Simulation summary

- Hf3Ru3BiAsP (P-6, hexagonal): LDA density of states N(E) averaged over approximately E_F ± 0.4 eV 0.478 states/eV per atom, energy of mixing ΔE_mix (reference states: Hf3Ru3BiAs2 and Hf3Ru3BiP2, both in space group P3) -9.823 meV atom⁻¹
- In4Sb3N (P-43m, cubic): PBE (remark: doubtful) density of states N(E) averaged over approximately E_F ± 0.4 eV 0.361 states/eV per atom
- AuHO2 (Pmn21): PBE density of states N(E) averaged over approximately E_F ± 0.4 eV 0.398 states/eV per atom
- TaNb3 (Fm-3m): PBE density of states N(E) averaged over approximately E_F ± 0.4 eV 1.334 states/eV per atom
- LaNi2P2 (I4/mmm, tetragonal): revPBE density of states N(E) averaged over approximately E_F ± 0.4 eV 0.467 states/eV per atom
- beta-pyrochlore CsOs2O6, v_Os[0] center, periodic cell with 36 atoms: rev-vdW-DF2 (remark: doubtful: the average over energy may be far from the value at the Fermi level itself, and can even change the other way) density of states N(E) averaged over approximately E_F ± 0.4 eV 0.476 states/eV per atom
- molybdenum (Mo) (Im-3m, cubic), Ta_Mo center, 12.5% Ta doping: PBEsol (remark: doubtful: differences from other cells or methods may come from unequal k-meshes, smearings or other settings) density of states N(E) averaged over approximately E_F ± 0.4 eV 0.548 states/eV per atom
- TaCo2 (Fd-3m, cubic), Pt_Co center, 1-in-16 replacement: r²SCAN+rVV10 density of states N(E) averaged over approximately E_F ± 0.4 eV 1.056 states/eV per atom, spin polarization near the Fermi level -5.75 %, largest local magnetic moment (spin contribution) 1.463 μ_B